formula; symmetry; functional; excess enthalpy over a mechanical mixture of P3m1 HfZrO and P3m1 TiZrO [meV atom⁻¹]
Zr2TiHfO2; Pm; RPA@r²SCAN; 2.370